Computed values

PBEsol ΔSCF on r2SCAN+rVV10 geometries predicts that a surface Al atom (bonded to 3 N; 2.0 Å below the adsorbate-free surface's top heavy atom) beside reacted ZnEt2 (split into C2H5Zn (on F) and C2H5 (on Al)) on AlN(0001) with 0.75 F per top-layer Al atom (θ = 1.00 nm⁻²) (remark: its lab check passed, but had no case like this; the slab has an unscreened polarization field; the slab's own field lowers the top's lines by roughly 0.55 eV against the substrate's; its calibration, in a metal, may not carry over; other products may be lower; less sure, as electrons probably drifted into a level that the hole pulls down) has a binding energy Eb of the aluminum 2p3/2 level with respect to the vacuum level of the surface without adsorbates (calibrated to one measured line) of 80.67 eV.

PBEsol ΔSCF on r2SCAN+rVV10 geometries gives a surface Al atom (bonded to 6 O; 0.7 Å below the adsorbate-free surface's top heavy atom) beside reacted SiMe2Cl2 (split into C2H6ClSi (on O) and Cl (on Al)) on bare (0001) surface of α-Al2O3 (θ = 0.73 nm⁻²) (remark: its lab check passed, but had no case like this; its calibration, in a metal, may not carry over; other products may be lower) a binding energy Eb of the aluminum 2p3/2 level with respect to the vacuum level of the surface without adsorbates (calibrated to one measured line) of 78.54 eV.

RPBE ΔSCF on r2SCAN+rVV10 geometries gives a surface Al atom (bonded to 6 Al, and to Cl of the adsorbate; 0.3 Å above the adsorbate-free surface's top heavy atom) beside the adsorbed product of the step SiH2Cl* → SiH2* + Cl* (earlier: SiH2Cl2 dissociates at its bond to Cl) on bare Al(111) slab (θ = 0.91 nm⁻²) (remark: its lab check passed, but had no case like this; the product may have lower forms) an Al 2p3/2 BE (vs. EF, one-point calibration to experiment) of 73.00 eV and an Al 2p3/2 chemical shift referenced to the substrate's own Al 2p3/2 line of 0.36 eV.